Simulation summary

CsNdCr2O8 (P2/c, monoclinic) by r2SCAN (remark: 4f levels left out) → distance to the convex hull 0.0 meV atom⁻¹, density 4.19 g/cm^3
LaCuAs2 (I4/mmm, tetragonal) by r2SCAN → size of the Cu NMR quadrupolar coupling CQ 4.88 MHz, max. NQR freq. (Cu) 2.44 MHz
Hf3Mo2Ag (P4/mmm, tetragonal) by r2SCAN → ε2^inter(3 eV) 18, ε2^inter(5 eV) 11
K2VBr4F2 (I4/mmm) by HSE06 → largest sphere-integrated V moment magnitude 0.75 Bohr magnetons
Hf4ZnIn2 (Cmmm) by r2SCAN → Hf 5d orbital occupancy per atom 3.1, DOS-weighted average of E − EF over occupied Hf 5d states -1.88 eV, Zn 3d orbital occupancy per atom 9.9, DOS-weighted average of E − EF over occupied Zn 3d states -7.51 eV, In 5s orbital occupancy per atom 1.1, DOS-weighted average of E − EF over occupied In 5s states -5.75 eV
Gd2Cu2O2SeS (P4mm, tetragonal) by r2SCAN → principal EFG component Vzz at the Cu site 1.22 ×10²¹ V/m², EFG asymmetry parameter η at the Cu site 0.65, size of the Cu NMR quadrupolar coupling CQ 6.48 MHz, max. NQR freq. (Cu) 3.46 MHz, principal EFG component Vzz at the O site 0.95 ×10²¹ V/m², EFG asymmetry parameter η at the O site 0.24
K3SrPu2O9 (Cm, monoclinic) by HSE06 → theoretical direct band gap 2.59 eV
La3In4 (Immm, orthorhombic) by r2SCAN → orbital-resolved DOS at EF for La 5d (eV⁻¹ per La atom) 0.99, orbital-resolved DOS at EF for La 4f (eV⁻¹ per La atom) 0.059, orbital-resolved DOS at EF for In 5s (eV⁻¹ per In atom) 0.012, orbital-resolved DOS at EF for In 5p (eV⁻¹ per In atom) 0.30